When a surface Hf atom (bonded to 5 O, and to Cl of the adsorbate; 1.6 Å below the adsorbate-free surface's top heavy atom) beside intact adsorbed WCl6 on hydroxylated (-111) surface of monoclinic HfO2 with 2.3 terminal and 2.3 bridging OH groups per nm² (surface coverage 0.76 nm⁻²) is calculated with r²SCAN ΔSCF on r²SCAN+rVV10 geometries (remark: its lab check passed, but had no case like this; at best metastable, as a reacted form is lower; a bond of the surface opens; less sure for a transition metal in a compound), the ΔBE(Hf 4f7/2) vs. the substrate peak is 0.17 eV, the Hf 4f7/2 CLS in the initial-state approximation, relative to the substrate peak is 0.12 eV and the final-state term of ΔEB(Hf 4f7/2) relative to the substrate peak is 0.05 eV.